Computed values

When the reaction O-H* + Y(MeCp)3 → O-Y(MeCp)2* + MeCpH (Y(MeCp)3 = tris(methylcyclopentadienyl)yttrium) on amorphous HfO2 with 6.7×10¹⁴ OH/cm² (1.19 nm² cell, gas at 10 Pa) is calculated with transition-state theory on rev-vdW-DF2//r2SCAN+rVV10 (remark: this method missed its lab check on sticking probabilities; a lower path may exist; one patch of a glass that a learned potential made), the log10 of the reverse rate constant in s⁻¹ (250 °C) is 10.2 and the log10 of the reaction probability per collision (250 °C) is 0.0. When the reaction Hf(NMe2)4 → C8H23HfN4* + H* (by C-H scission; Hf(NMe2)4 = tetrakis(dimethylamido)hafnium) at a full inhibitor layer of pentanenitrile (bound by BuCN → C5H8N* + ½ H2; 2.7 per nm²) on bare W(110) (1.48 nm² cell, gas at 10 Pa) is calculated with transition-state theory on optB88-vdW//r2SCAN+rVV10 (remark: not checked against measurements; a product has no bond to the surface, and might desorb; with estimated vibrations), the log10 of the reverse rate constant in s⁻¹ (250 °C) is 10.7. When the reaction C5H13O2Si* + H2O → C5H14O3Si + H* at a full inhibitor layer of trimethoxy(propyl)silane (bound by Si(nPr)(OMe)3 → SiC5H13O2* + CH3O*; 1.7 per nm²) on bare TiN(100) (1.78 nm² cell, gas at 10 Pa) is calculated with transition-state theory on r2SCAN+rVV10 (remark: this method missed its lab check on layers' densities and losses; its electronic state is in doubt; other bonds change too), the log10 of the reverse rate constant in s⁻¹ (250 °C) is 2.8, the Arrhenius activation energy of desorption of the gaseous product (250 °C) is 1.25 eV, the log10 of the prefactor of desorption of the gaseous product in s⁻¹ (250 °C) is 21.2 and the log10 of the rate constant of desorption of the gaseous product in s⁻¹ (250 °C) is 9.2. When the reaction HfCp(OMe)3 → Hf(C5H5)(OMe)2* + OMe* (HfCp(OMe)3 = (cyclopentadienyl)trimethoxohafnium) at a full inhibitor layer of acetylacetone (enol) (bound by Hacac → C5H7O2* + ½ H2; 2.7 per nm²) on clean (111) facet of Cu (1.48 nm² cell, gas at 10 Pa) is calculated with transition-state theory on optB88-vdW//r2SCAN+rVV10 (remark: not checked against measurements; a product has no bond to the surface, and might desorb; an unconfirmed saddle; the inhibitors move aside, over an unknown barrier; with estimated vibrations), the log10 of the reverse rate constant in s⁻¹ (250 °C) is 6.2.